At the r2SCAN+U+rVV10 level, Ca2V3O8 (C2/m) shows a shear modulus of 58 GPa and an elastic modulus of 152 GPa. According to r2SCAN, CaY₂Te₄ (P2/m) has a shear modulus of 23 GPa and an elastic modulus of 57 GPa. According to r2SCAN+U+rVV10, AgCoPO4 (Pnma) has a shear modulus of 38 GPa and an elastic modulus of 102 GPa. According to r2SCAN, Ho₃Ga₅O₁₂ garnet has a shear modulus of 92 GPa and an elastic modulus of 237 GPa. At the r2SCAN level, Zr₅Sn₃S (P6₃/mcm) shows a shear modulus of 76 GPa and an elastic modulus of 188 GPa. According to r2SCAN, BeAl₂S₄ (I4̄2m) has a shear modulus of 39 GPa and an elastic modulus of 96 GPa. At the r2SCAN level, LaRhGe (Pnma) shows a shear modulus of 50 GPa and an elastic modulus of 128 GPa. At the r2SCAN+rVV10 level, KBaBO₃ (C2/m) shows a shear modulus of 27 GPa and an elastic modulus of 71 GPa. At the r2SCAN+U level, orthorhombic LaYO3 (Pnma) shows a shear modulus of 65 GPa and an elastic modulus of 170 GPa. At the r2SCAN+rVV10 level, KNa4Cl5 (C2/m) shows a shear modulus of 15 GPa and an elastic modulus of 39 GPa. At the r2SCAN level, Fe4Al3 (I4/mmm) shows a shear modulus of 75 GPa and an elastic modulus of 192 GPa. At the r2SCAN level, MnCo₅Al₄ (R3̄m) shows a shear modulus of 115 GPa and an elastic modulus of 288 GPa.